rev-vdW-DF2 run on reaction Ru(PhEt)(chd)* → Ru(cyclo[C(CHCH3)CHCHCHCHCH])(chd)* + H* on Ru(0001) precovered with 5.0 H per nm², 1.59 nm² cell, PhEt: ethylbenzene, chd: 1,3-cyclohexadiene (remark: this method missed its lab check on clean surfaces' barriers; the search may have missed a lower arrangement of the layer) finished: activation energy (E_a) relative to the adsorbed reactant state = 0.32 eV, E_TS(covered) − E_TS(clean), both relative to the gas phase = 0.11 eV
HSE06 run on H interstitial near the amorphous HfO₂/amorphous SiO₂ interface, d = 4.0 Å from interface 2 into a-HfO₂, bonding: 1 O (q = +1), 3 Hf (q = -1), E_F = VBM of a-HfO₂, reference: molecular H₂ (remark: one site in one model; the H stays a proton, with its electrons on the stack's own atoms; not converged with the cell's size; not checked against measurements) finished: formation energy of the defect with charge q = 0 = 1.70 eV
B2GP-PLYP-D3(BJ)//ωB97X-D3(BJ) run on the gas-phase dissociation ZrCl3(OtBu) → ZrCl3 + OtBu (remark: not checked against measurements) finished: bond dissociation energy at 0 K = 5.34 eV
LAK ΔSCF on r2SCAN geometries run on amorphous 3:1:2 indium-gallium-zinc oxide, Ga atom (neighbours O at 1.84, 1.85 and 1.87 Å; H at 1.59 Å; nearest metal Ga at 3.08 Å; 1.59 Å from the defect) at an O vacancy holding two H (charge 0; as two H on metals; the missing O was bonded to 2 In and 1 Ga; nearest metals Ga at 1.8 Å, In at 2.1 Å, In at 2.4 Å, Ga at 3.4 Å and Zn at 3.5 Å) (remark: not checked against measurements; a learned potential made the glass) finished: E_B(Ga 2p) − ⟨E_B(Ga 2p, defect-free film)⟩ = 0.40 eV
r2SCAN+rVV10 run on wurtzite AlN with Ge on 12.5% of the cation sites and compensating vacancies on 4.17% of the cation sites, stress-free, one quasi-random Al40Ge6N48 cell finished: mean Al charge state from Bader partitioning, positive for electron loss = 2.50 e, mean Ge charge state from Bader partitioning, positive for electron loss = 2.08 e, mean N charge state from Bader partitioning, positive for electron loss = -2.35 e
transition-state theory on r2SCAN+rVV10 run on bare W(110) surface, Mo(CO)6 adsorbed on a full inhibitor layer of 2,2,6,6-tetramethyl-3,5-heptanedione (enol) (bound by Hthd → C11H19O2* + ½ H2; 1.3 per nm²), 1.48 nm² surface unit cell (remark: not checked against measurements; it binds more strongly between the inhibitors; its electronic state is in doubt; with estimated vibrations) finished: Arrhenius activation energy of molecular desorption at 250 °C = 0.42 eV, log10 of the frequency factor for molecular desorption in s⁻¹ at 250 °C = 16.4, decadic logarithm of the molecular desorption rate constant in s⁻¹ at 150 °C = 11.4, decadic logarithm of the molecular desorption rate constant in s⁻¹ at 250 °C = 12.4, decadic logarithm of the molecular desorption rate constant in s⁻¹ at 350 °C = 13.0
ωB97M-V//ωB97X-D3(BJ) run on gas-phase dissociative ionization e⁻ + Al(OiPr)3 → Al(OiPr)2⁺ (rearranged) + OiPr + 2 e⁻ (remark: not checked against measurements) finished: thermochemical threshold at 0 K = 11.44 eV
HSE06 on r2SCAN geometries run on glassy InGaZnO₄, O atom (bonded to 2 Ga and 2 Zn; to 3 Ga and 1 Zn without the defect; 1.83 Å from the defect) at an O vacancy (charge +2; the missing O was bonded to 2 Ga and 1 Zn; nearest metals Zn at 1.6 Å, Ga at 2.3 Å, Ga at 2.3 Å, Ga at 2.6 Å and Ga at 3.2 Å) (remark: such values missed their lab check; a learned potential made the glass) finished: ¹⁷O quadrupolar coupling constant C_Q = -1.09 MHz
rev-vdW-DF2 with HSE06 band edges run on ordered Hf₀.₅Zr₀.₅O₂ [P-1, no. 2], Au-on-Hf substitution, ordered compound, μ_i set to the pure elements (remark: not checked against measurements) finished: defect formation energy at mid-gap = 11.13 eV, preferred defect charge q with the electron chemical potential at mid-gap = -1 e
HSE06-D3(BJ)//r2SCAN+rVV10 run on hydroxylated monoclinic ZrO2(-111), with 4.5 bridging OH per nm², reaction O-H* + O-Zr(NEtMe)3* → (O)2Zr(NEtMe)2* + HNEtMe (later ligand exchange; following O-H* + Zr(NEtMe)4 → O-Zr(NEtMe)3* + HNEtMe; the grafted Zr is bonded to two O of the surface), 1.33 nm² cell (remark: not checked against measurements; other bonds change too) finished: net reaction energy to the desorbed, separated products = 1.47 eV, desorption energy E_des (gaseous product) = 0.80 eV
harmonic transition-state theory on optB88-vdW//rev-vdW-DF2 run on C₂H₂(a) → 2 CH(a) over Mo(110) (remark: the same calculation in rev-vdW-DF2 missed its lab check on barriers) finished: log10 k_f(200 °C) in s⁻¹ = 2.6, log10 k_f(300 °C) in s⁻¹ = 4.5, log10 k_f(400 °C) in s⁻¹ = 5.8, log₁₀(k_−1/s⁻¹), reverse step, per site with θ = 1 for each reacting adsorbate, T = 300 °C = 2.9, log10 of the probability of reaction per surface impingement from the gas at 300 °C = 0.0
r2SCAN run on InAs (indium arsenide) [F-43m, no. 216], tensile axis ∥ [110], all other σ_ij = 0 finished: separation of the indium–arsenic neighbours most extended by the load at 27.5% applied tensile strain = 2.892 angstrom